DFT results

Formula & Space group & Case & Method & Remark & Computed band gap [eV] & experiment \\
\hline
O2 Se1 & P2$_{1}$2$_{1}$2$_{1}$ & - & GGA-PBEsol & - & 3.2 & - \\
Br4 Li1 Na1 Sr1 & Cm & - & DD-PBE0 & - & 7.0 & - \\
Cl1 Cs1 F6 & R$\bar{3}$ & - & GGA-PBEsol & - & 3.5 & - \\
Hg2SnSiP4 & I-4 & - & HSE06 & - & 1.2 & - \\
Pt2 Sc1 Zn1 & I4/mmm & [100] axis strained by -2.25%, remaining dimensions unchanged & SCAN+rVV10 & - & 0.0 & - \\
Cd1 Pb1 Se2 & R$\bar{3}$m & [0001] axis strained uniaxially by +2% & r2SCANh & - & 1.1 & - \\
ordered Sn$_{0.4}$Ge$_{0.6}$Se$_{0.2}$Te$_{0.8}$ & R3m & - & HSE06 & - & 0.7 & - \\
VAs2 & C2/m & - & revPBE0 & doubtful & 0.3 & - \\
Sc5Ga3N8 & P4mm & on the lattice of Sc5Al3N8 & DD-RSH-CAM & - & 1.6 & - \\
Sr2P2O2S3 & C2/m & - & r²SCAN & - & 1.2 & - \\
ordered Hg$_{0.25}$Zn$_{0.75}$Te & Pmm2 & - & HSE06 & - & 1.4 & - \\
K1 Na2 O1 P1 S3 & Cm & biaxial ε$_{∥}$ = +4.5%, (001) plane & AM05 & - & 3.2 & - \\
Rb2SrPb2Se4 & C2/m & - & mBJ & - & 1.6 & - \\
Al1 Zn2 & P$\bar{3}$m1 & - & rSCAN & - & 0.0 & - \\
Pt3 V2 Zn1 & P4/mmm & [001] axis strained uniaxially by +0.75% & HSE06 & - & 0.0 & - \\
ordered CuScS$_{0.5}$Te$_{1.5}$ & C2 & - & HSE06 & - & 0.4 & - \\
Li1 Rb2 Sb1 & F$\bar{4}$3m & - & DD-RSH-CAM & - & 1.7 & - \\
B1 Se1 Ti1 Zr1 & P$\bar{6}$m2 & - & LDA & - & 0.0 & - \\
Cu1 S1 Tl1 & P4/nmm & - & HSE06 & - & 0.7 & - \\
Br6 In2 Rb1 Y1 & R3 & - & LDA & - & 2.8 & - \\
SnI2 & R-3m & on the lattice of PbI2 & HSE06 & - & 2.4 & unstrained SnI2 (C2/m): band gap 2.4 eV \\
Ca2NH & P-3m1 & - & r²SCAN & - & 2.0 & - \\
Ta5V & Cmmm & +1.5% biaxial strain in the (010) plane & HSE06 & - & 0.0 & - \\
Cr2 Cu1 Mn1 N1 & P4/mmm & - & HSE06 & - & 0.0 & - \\
RbBrF6 & R-3m & +3% biaxial strain in the (10-10) plane & GGA-PBEsol & - & 4.0 & - \\
A7 Sb & - & - & vdW-DF3-opt2 & - & 0.0 & Sb (amorphous): band gap 0.1 eV \\
Na1 P1 Rb2 & P6$_{3}$/mmc & biaxial ε$_{∥}$ = +1.5%, (0001) plane & GGA-PBEsol & - & 0.3 & - \\
Rh4 Ta1 V3 & I4/mmm & - & HSE06 & - & 0.0 & - \\
Se3 W1 & Pm$\bar{3}$m & +2.4% (001) biaxial strain, out-of-plane dimension fixed & vdW-DF-cx & - & 0.0 & - \\
Ge1 Si5 & Imm2 & [001] axis strained by +3%, remaining dimensions unchanged & sX-LDA & - & 0.7 & - \\
Co2 Cu1 Ni1 Zr8 & P422 & - & HSE03 & - & 0.0 & - \\
low quartz (SiO$_{2}$) & - & - & evGW0@PBEsol & - & 9.2 & band gap 9.0 eV (quartz, approximate) \\